Simulation summary

Crystal	Case	Theory	Remark	Result
hydrogen-passivated silicon (001) 2×1 surface with one Ge neighbour in the top layer, at the nearest equivalent site not bonded to the reaction site	reaction H* + H* → H2(g) (recombinative desorption) at the two atoms of one dimer (Si-H and Si-H), 2.36 nm² simulation cell	r2SCAN+rVV10	-	d(H–H) at the TS (bond formed) 0.96 angstrom; R(Si-H) in the transition-state geometry, shorter of the two bonds broken 1.69 angstrom; TS bond length of the longer of the two Si–H bonds that are cleaved 2.12 angstrom; lower bound on ν_imag at the transition state 840 cm⁻¹
methylated amorphous SiO2 (a model of SiOCH), with 2.8 Si-CH3 and 1.4 OH per nm²	reaction O-H* + GeH4 → O-GeH3* + H2, 1.45 nm² cell	r2SCAN+rVV10	one patch of a glass that a learned potential made; the slab may have a lower form	H-H separation at the saddle point (bond formed in the reaction) 0.95 angstrom; dTS(Ge–O) of the bond formed in the reaction 2.15 angstrom; dTS(O–H) of the bond cleaved in the reaction 1.28 angstrom; dTS(Ge–H) of the bond cleaved in the reaction 1.85 angstrom; TS imaginary frequency (lower bound) 1277 cm⁻¹; zero-point energy correction to the transition-state energy relative to the separated reactants -0.07 eV
H-covered pseudomorphic Si₀.₂₅Ge₀.₇₅(001)-2×1 with the in-plane lattice of Si, film strain −3.0%	reaction H* + H* → H2(g) (recombinative desorption) at the two atoms of one dimer (Si-H and Si-H), 2.36 nm² simulation cell	r2SCAN+rVV10	one random arrangement of the alloy	d(H–H) at the TS (bond formed) 0.98 angstrom; R(Si-H) in the transition-state geometry, shorter of the two bonds broken 1.68 angstrom; TS bond length of the longer of the two Si–H bonds that are cleaved 2.09 angstrom; lower bound on ν_imag at the transition state 901 cm⁻¹
otherwise H-covered Si(110)	reaction GeH3* → GeH* + H2(g) (elimination from an adsorbed fragment; the group's H leaves with one of its own H atoms) at two bonded surface atoms (Si-GeH3 and Si-H), 1.25 nm² cell	r2SCAN+rVV10	the saddle covers only part of the step; the surface rearranged as it relaxed	d(H–H) at the TS (bond formed) 1.12 angstrom; R(Ge-H) in the transition-state geometry, shorter of the two bonds broken 1.66 angstrom; TS bond length of the longer of the two Ge–H bonds that are cleaved 1.74 angstrom; lower bound on ν_imag at the transition state 969 cm⁻¹
H-covered GaP(001)-2×2	reaction PH3(g) + H* → PH2* + H2(g) (exchange with a surface group; the molecule's H atom bonds to the surface group's H atom, and the rest of the molecule stays on the surface) at a surface P atom, each dimer carrying one hydrogen atom, supercell area 1.18 nm²	r2SCAN+rVV10	-	d(H–H) at the TS (bond formed) 0.98 angstrom; R(P-H) in the transition-state geometry, shorter of the two bonds broken 1.80 angstrom; TS bond length of the longer of the two P–H bonds that are cleaved 1.81 angstrom; lower bound on ν_imag at the transition state 1020 cm⁻¹
clean C54-TiSi₂(001)	reaction H2 → H* + H*, 1.57 nm² periodic slab model	r2SCAN+rVV10	the slab has a lower form	H-H distance at the transition state, for a bond that the reaction breaks 1.29 angstrom; TS imaginary frequency (lower bound) 879 cm⁻¹; zero-point energy correction to the transition-state energy relative to the separated reactants 0.02 eV
otherwise clean 2×1 Si₀.₇₅Ge₀.₂₅(001)	reaction H* + H* → H2(g) (recombinative desorption) at the two atoms of one dimer (Si-H and Si-H), 2.41 nm² simulation cell	r2SCAN+rVV10	one random arrangement of the alloy	d(H–H) at the TS (bond formed) 0.98 angstrom; R(Si-H) in the transition-state geometry, shorter of the two bonds broken 1.67 angstrom; TS bond length of the longer of the two Si–H bonds that are cleaved 2.04 angstrom; lower bound on ν_imag at the transition state 888 cm⁻¹
Si(001)-2x1:H containing one Sb atom in the subsurface position right below the reaction site	reaction H* + H* → H2(g) (recombinative desorption) at the two atoms of one dimer (Si-H and Si-H), 2.36 nm² simulation cell	r2SCAN+rVV10	its electronic state is in doubt	d(H–H) at the TS (bond formed) 1.02 angstrom; R(Si-H) in the transition-state geometry, shorter of the two bonds broken 1.79 angstrom; TS bond length of the longer of the two Si–H bonds that are cleaved 1.84 angstrom; lower bound on ν_imag at the transition state 1427 cm⁻¹
H-covered GaN(0001), with one In atom in the nearest like top site that isn't bonded to the site	reaction H* + H* → H2(g) (recombinative desorption) at two neighbouring top atoms (Ga-H and Ga-H), fractional H surface coverage 0.75, slab supercell with 1.05 nm² surface area per side	r2SCAN+rVV10	-	d(H–H) at the TS (bond formed) 0.78 angstrom; R(Ga-H) in the transition-state geometry, shorter of the two bonds broken 2.41 angstrom; TS bond length of the longer of the two Ga–H bonds that are cleaved 2.43 angstrom; lower bound on ν_imag at the transition state 389 cm⁻¹
H-covered InN(0001) surface with (2×2) periodicity and N adatoms	reaction H(g) + H* → H2(g) (abstraction by a radical) at a surface N adatom, 1.30 nm² simulation cell	r2SCAN+rVV10	-	d(H–H) at the TS (bond formed) 0.85 angstrom; d(N–H) at the TS (bond cleaved) 1.39 angstrom; lower bound on ν_imag at the transition state 788 cm⁻¹
otherwise clean germanium(001)-2×1, strained by −1.5% in-plane	reaction H* + H* → H2(g) (recombinative desorption) at neighbouring atoms of two dimers in one row (Ge-H and Ge-H), 2.48 nm² simulation cell	r2SCAN+rVV10	-	d(H–H) at the TS (bond formed) 1.05 angstrom; R(Ge-H) in the transition-state geometry, shorter of the two bonds broken 1.81 angstrom; TS bond length of the longer of the two Ge–H bonds that are cleaved 1.83 angstrom; lower bound on ν_imag at the transition state 975 cm⁻¹
otherwise H-covered 4H-SiC(000-1)	reaction H(g) + CH3* → CH2* + H2(g) (abstraction by a radical) at a surface C atom, a neighbouring C bears H, 0.98 nm² cell	r2SCAN+rVV10	-	d(H–H) at the TS (bond formed) 0.98 angstrom; d(C–H) at the TS (bond cleaved) 1.31 angstrom; lower bound on ν_imag at the transition state 1104 cm⁻¹
H-covered Si(001)-2×1, with one P atom in the nearest like top site that isn't bonded to the site	reaction H* + H* → H2(g) (recombinative desorption) at the two atoms of one dimer (Si-H and Si-H), no H on P, 2.36 nm² cell	r2SCAN+rVV10	-	d(H–H) at the TS (bond formed) 0.96 angstrom; R(Si-H) in the transition-state geometry, shorter of the two bonds broken 1.69 angstrom; TS bond length of the longer of the two Si–H bonds that are cleaved 2.13 angstrom; lower bound on ν_imag at the transition state 826 cm⁻¹
a-Al₂O₃ (7.2 OH/nm²)	reaction O-H* + PH3 → O-PH2* + H2, 1.11 nm² periodic slab model	r2SCAN+rVV10	one patch of a glass that a learned potential made; other bonds change too; the slab has a lower form	H-H separation at the saddle point (bond formed in the reaction) 1.23 angstrom; dTS(P–O) of the bond formed in the reaction 1.78 angstrom; dTS(O–H) of the bond cleaved in the reaction 1.09 angstrom; dTS(P–H) of the bond cleaved in the reaction 1.83 angstrom; TS imaginary frequency (lower bound) 1037 cm⁻¹
(0001) face of ruthenium with atomic oxygen adsorbed in one of every four hcp hollows (2×2 periodicity)	reaction H2 → H* + H* (on the surface's metal atoms), 1.01 nm² periodic slab model	r2SCAN+rVV10	-	H-H distance at the transition state, for a bond that the reaction breaks 1.23 angstrom; TS imaginary frequency (lower bound) 755 cm⁻¹; zero-point energy correction to the transition-state energy relative to the separated reactants 0.03 eV
otherwise clean GaN(11-20)	reaction H2O(g) + H* → OH* + H2(g) (exchange with a surface group; the molecule's H atom bonds to the surface group's H atom, and the rest of the molecule stays on the surface) at a surface Ga atom, computational cell spanning 1.14 nm^2	r2SCAN+rVV10	-	H-H distance at the transition state (a bond that the reaction forms) 0.98 Å; TS bond length of the scissile O-H bond 1.33 angstrom; TS bond length of the scissile Ga-H bond 1.85 angstrom; lower bound on the magnitude of the TS imaginary frequency 905 cm⁻¹
otherwise unpassivated AlN(101̄0) surface	reaction H* + H* → H2(g) (recombinative desorption) at two top atoms that surface each other across a trough (Al-H and N-H), 1.23 nm² simulation cell	r2SCAN+rVV10	-	d(H–H) at the TS (bond formed) 0.84 angstrom; d(Al–H) at the TS (bond cleaved) 1.90 angstrom; d(N–H) at the TS (bond cleaved) 1.73 angstrom; lower bound on ν_imag at the transition state 301 cm⁻¹
bare cubic TaN(100), distorted	reaction H2 → H* + H* (on the surface's metal atoms), 1.54 nm² cell	r2SCAN+rVV10	a structure isn't fully relaxed; the ideal slab's distortion is peculiar to this cell	H-H distance at the transition state, for a bond that the reaction breaks 1.07 angstrom; TS imaginary frequency (lower bound) 758 cm⁻¹; zero-point energy correction to the transition-state energy relative to the separated reactants 0.04 eV
otherwise clean Si(001)-2×1 with one Ga atom in the nearest like top site not bonded to the site	reaction H* + H* → H2(g) (recombinative desorption) at neighbouring atoms of two dimers in one row (Si-H and Si-H), 2.36 nm² simulation cell	r2SCAN+rVV10	a bare dimer is flat rather than buckled in some state	d(H–H) at the TS (bond formed) 0.81 angstrom; R(Si-H) in the transition-state geometry, shorter of the two bonds broken 2.22 angstrom; TS bond length of the longer of the two Si–H bonds that are cleaved 2.23 angstrom; lower bound on ν_imag at the transition state 293 cm⁻¹
H-covered Ge(001)-2×1 with one P atom in place of the first atom's dimer partner	reaction H* + H* → H2(g) (recombinative desorption) at neighbouring atoms of two dimers in one row (Ge-H and Ge-H), no H bonded to P, surface unit cell of 2.56 nm²	r2SCAN+rVV10	-	d(H–H) at the TS (bond formed) 0.93 angstrom; R(Ge-H) in the transition-state geometry, shorter of the two bonds broken 1.94 angstrom; TS bond length of the longer of the two Ge–H bonds that are cleaved 1.94 angstrom; lower bound on ν_imag at the transition state 166 cm⁻¹
Si(001)-2×1 surface with a single subsurface Sn atom beneath the reactive site, otherwise clean	reaction H* + H* → H2(g) (recombinative desorption) at neighbouring atoms of two dimers in one row (Si-H and Si-H), 2.36 nm² simulation cell	r2SCAN+rVV10	-	d(H–H) at the TS (bond formed) 0.86 angstrom; R(Si-H) in the transition-state geometry, shorter of the two bonds broken 1.93 angstrom; TS bond length of the longer of the two Si–H bonds that are cleaved 2.06 angstrom; lower bound on ν_imag at the transition state 284 cm⁻¹
β-Si3N4(0001) with 6.0 NH2 and 6.0 NH per nm²	reaction N-H* + SiH3(NiPr2) → N-SiH2(NiPr2)* + H2 (first ligand exchange), 1.50 nm² cell	r2SCAN+rVV10	-	H-H distance at the transition state (a bond that the reaction forms) 1.17 Å; TS bond length of the new Si-N bond 1.82 angstrom; TS bond length of the scissile N-H bond 1.21 angstrom; TS bond length of the scissile Si-H bond 1.88 angstrom; lower bound on the magnitude of the TS imaginary frequency 1190 cm⁻¹